| Compound | Symmetry | Method | Result |
|---|---|---|---|
| As$_{3}$NTi$_{5}$ | P6$_{3}$/mcm, No. 193 | r2SCAN | electrons per atom (filled shells, N 2p) 4.1; band centre from the Fermi level (filled shells, N 2p) -5.10 eV |
| Ag$_{6}$Au$_{5}$Sn | Immm, No. 71 | r2SCAN | electrons per atom (filled shells, Ag 4d) 9.9; band centre from the Fermi level (filled shells, Ag 4d) -4.79 eV; electrons per atom (filled shells, Au 5d) 9.8; band centre from the Fermi level (filled shells, Au 5d) -4.42 eV; electrons per atom (filled shells, Sn 5s) 1.7; band centre from the Fermi level (filled shells, Sn 5s) -7.51 eV |
| C$_{14}$H$_{17}$FN$_{2}$O$_{2}$S | P2$_{1}$, No. 4 | r2SCAN+rVV10 | electrons per atom (filled shells, C 2p) 2.8; band centre from the valence band top (filled shells, C 2p) -4.98 eV; electrons per atom (filled shells, H 1s) 0.7; band centre from the valence band top (filled shells, H 1s) -5.09 eV; electrons per atom (filled shells, O 2p) 4.7; band centre from the valence band top (filled shells, O 2p) -3.23 eV |
| In$_{3}$Na$_{4}$O$_{8}$Ru | R-3m, No. 166 | r2SCAN | electrons per atom (filled shells, O 2p) 5.0; band centre from the valence band top (filled shells, O 2p) -3.96 eV |